compound, space group, functional, lowest zone-centre optic mode frequency (negative when imaginary) [cm^-1]
intermetallic ZrIrAgIn, "F-43m, no. 216", HSE06, 69.23